DFT results

## Al4Ge3O12 (space group P21212)
r2SCAN, without spin-orbit coupling, at 300 K results
density-of-states mass of the electrons: 0.41 mₑ
density-of-states mass of the holes: 6.98 mₑ

## V3Ca3Sr2O13 (space group P63/m, no. 176)
r2SCAN+U results
density: 3.63 g/cm³
energy above competing phases: 20 meV/atom